DFT results

At the r²SCAN level, BrCl3Li4 (space group Pm-3m, #221) (biaxially strained by +2.4% in the (001) plane, cell otherwise fixed) (remark: without LO-TO splitting) shows a maximum zone-center phonon frequency (no LO-TO splitting) of 294 cm⁻¹. According to HSE06, intermetallic LaAgMgIn4 (space group P4/mmm, #123) (remark: without LO-TO splitting) has a maximum zone-center phonon frequency (no LO-TO splitting) of 195 cm⁻¹. According to r²SCAN, TiTa2C2 (space group Immm) (remark: without LO-TO splitting) has a maximum zone-center phonon frequency (no LO-TO splitting) of 653 cm⁻¹. At the GGA-PBEsol level, intermetallic ZrNi2In3 (space group P6/mmm, #191) (remark: without LO-TO splitting) shows a maximum zone-center phonon frequency (no LO-TO splitting) of 284 cm⁻¹. According to PET-OMAD-S (machine-learned potential), zirconium palladium nitride (Zr2PdN) (space group R3m, #160) (remark: without LO-TO splitting) has a maximum zone-center phonon frequency (no LO-TO splitting) of 522 cm⁻¹. According to r²SCAN, gallium aluminum antimonide (GaAlSb2) (space group Pmc2_1, #26) (remark: without LO-TO splitting) has a maximum zone-center phonon frequency (no LO-TO splitting) of 321 cm⁻¹. At the r²SCAN level, Al4As3BSb2 (space group R3m, #160) (under 1 GPa) (remark: without LO-TO splitting) shows a maximum zone-center phonon frequency (no LO-TO splitting) of 624 cm⁻¹. At the PET-OMat-S (machine-learned potential) level, intermetallic Fe2CoIr6 (space group P-31m, #162) (biaxial ε_∥ = +1.5%, (0001) plane) (remark: without LO-TO splitting) shows a maximum zone-center phonon frequency (no LO-TO splitting) of 277 cm⁻¹. At the GGA-PBEsol level, Hf4RhZn (space group P4/mmm) (+2% biaxial strain in the (001) plane) (remark: without LO-TO splitting) shows a maximum zone-center phonon frequency (no LO-TO splitting) of 173 cm⁻¹. According to SevenNet-0 (machine-learned potential), intermetallic LaMnPb (space group P4/nmm, #129) (remark: not the ground state; without LO-TO splitting) has a maximum zone-center phonon frequency (no LO-TO splitting) of 139 cm⁻¹. At the HISS level, intermetallic Pd2In3 (space group P-3m1, #164) (uniaxially strained by +2% along [11-20], zero transverse strain) (remark: doubtful: differences from other cells or methods may come from unequal k-meshes, smearings or other settings; without LO-TO splitting) shows a maximum zone-center phonon frequency (no LO-TO splitting) of 186 cm⁻¹. According to vdW-DF-C09, CsOSbSr2 (space group P4/mmm, #123) (remark: without LO-TO splitting) has a maximum zone-center phonon frequency (no LO-TO splitting) of 330 cm⁻¹. At the GGA-PBEsol level, Ge2H6NaRb (space group Pm, #6) (remark: without LO-TO splitting) shows a maximum zone-center phonon frequency (no LO-TO splitting) of 1750 cm⁻¹. At the r²SCAN level, BaMoF6 (space group R-3m) (remark: without LO-TO splitting) shows a maximum zone-center phonon frequency (no LO-TO splitting) of 616 cm⁻¹. At the HSE06 level, calcium indium aluminum germanide (CaInAlGe2) (space group P3m1, #156) (remark: without LO-TO splitting) shows a maximum zone-center phonon frequency (no LO-TO splitting) of 278 cm⁻¹. At the r²SCAN level, aluminum gallium phosphide (AlGa3P4) (space group P3m1, #156) ([0001], [1-100] shear strain component = +5.4%) (remark: without LO-TO splitting) shows a maximum zone-center phonon frequency (no LO-TO splitting) of 450 cm⁻¹.